{"compound": "Fe6Ge5", "space_group": "No. 12", "system": "(021) surface plane", "method": "r²SCAN", "electron work function [eV]": 4.70}
{"compound": "Lu6RhBi2", "space_group": "No. 189", "system": "(10-10) surface plane", "method": "r²SCAN", "electron work function [eV]": 3.33}
{"compound": "Zr2Zn", "space_group": "I4/mmm", "system": "(112) surface", "method": "r²SCAN", "electron work function [eV]": 3.82}
{"compound": "ZrMo7", "space_group": "No. 123", "system": "(312) surface plane", "method": "r²SCAN", "electron work function [eV]": 3.87}
{"compound": "Pd2NbAl", "space_group": "No. 225", "system": "(221) surface plane", "method": "r²SCAN", "electron work function [eV]": 4.46}
{"compound": "AlB2-type hafnium diboride", "system": "(11-22) surface plane", "method": "r²SCAN", "electron work function [eV]": 3.92, "experiment": "HfB2 (P6/mmm): work function 3.83 eV"}
{"compound": "Ba3Au4Sn4", "space_group": "No. 71", "system": "(105) surface plane", "method": "r²SCAN", "electron work function [eV]": 3.49}
{"compound": "Nd2Rh4Sn3", "space_group": "No. 64", "system": "(111) surface plane", "method": "r²SCAN", "electron work function [eV]": 3.35}
{"compound": "Ca2Au6Si3", "space_group": "No. 189", "system": "(10-10) surface plane", "method": "r²SCAN", "electron work function [eV]": 4.38}
{"compound": "CaMg4Au2", "space_group": "No. 136", "system": "(310) surface plane", "method": "r²SCAN", "electron work function [eV]": 3.51}
{"compound": "Ti3Zn2Al2", "space_group": "No. 65", "system": "(061) surface plane", "method": "r²SCAN", "electron work function [eV]": 4.09}
{"compound": "CaFe2O4-type NaRu2O4", "system": "(111) surface plane", "method": "r²SCAN", "electron work function [eV]": 4.58}